- Ga2Se2S (Cc, #9): r²SCAN hole effective mass at 4 degrees from the crystallographic c direction 0.56 mₑ, hole effective mass at 4° from the normal to the bc plane 2.8 mₑ, m_h* along b 5.1 mₑ
- K3NaCu2F9 (P-3m1, #164): r²SCAN in-plane (ab) hole effective mass 15 mₑ, c-axis hole effective mass 45 mₑ
- SnRuIrO6 (P42nm, #102): r²SCAN in-plane (ab) hole effective mass 1.9 mₑ, c-axis hole effective mass 3.6 mₑ
- Sr2InTaO6 (P21/c): r²SCAN hole effective mass at 27 degrees from the crystallographic c direction 2.9 mₑ, hole effective mass at 27° from the normal to the bc plane 3.1 mₑ, m_h* along b 3.4 mₑ
- CsCuPo (C2/m, #12): r²SCAN+rVV10 m_h* along b 0.14 mₑ, effective hole mass along a direction tilted 22° from the normal to the a–b plane 4.0 mₑ, hole effective mass along [10−1] 7.8 mₑ
- C5H12N8O8 (I-4, #82): r²SCAN+rVV10 in-plane (ab) hole effective mass 4.4 mₑ
- Ti3TeI4Br3 (P3m1, #156): r²SCAN+U+rVV10 in-plane (ab) hole effective mass 2.1 mₑ, c-axis hole effective mass 19 mₑ
- KClF4 (I4/mcm, #140): r²SCAN c-axis hole effective mass 34 mₑ
- YBeF5 (C2/c, #15): r²SCAN hole effective mass at 12° from the normal to the bc plane 8.3 mₑ, m_h* along b 14 mₑ, hole effective mass at 12 degrees from the crystallographic c direction 17 mₑ
- Na2CuMnF8 (C2/m, #12): r²SCAN+U c-axis hole effective mass 11 mₑ
- CsTl2ClF2 (P21/m, #11): r²SCAN+rVV10 a-axis hole effective mass 1.4 mₑ, m_h* along b 1.5 mₑ
- LaTa3O9 (C2/m, #12): r²SCAN effective hole mass along a direction tilted 11° from the normal to the a–b plane 2.2 mₑ, m_h* along b 3.1 mₑ, hole effective mass m_h* at 11° from [100] 3.2 mₑ
- Ba2UZrO6 (C2/m, #12): r²SCAN+U m_h* along b 4.0 mₑ, a-axis hole effective mass 8.0 mₑ
- Cs3TmAc2Se6 (C2/m, #12): r²SCAN+rVV10 a-axis hole effective mass 0.95 mₑ, m_h* along b 1.0 mₑ, out-of-plane hole effective mass (⊥ ab) 3.6 mₑ
- Ca4AsCl5 (C2/m, #12): r²SCAN+rVV10 m_h* along b 0.32 mₑ, hole effective mass at 4 degrees from the crystallographic c direction 5.2 mₑ, hole effective mass at 4° from the normal to the bc plane 21 mₑ
- KGdMnS3 (Cmcm, #63): r²SCAN+rVV10 m_h* along b 2.1 mₑ, a-axis hole effective mass 4.1 mₑ, c-axis hole effective mass 4.2 mₑ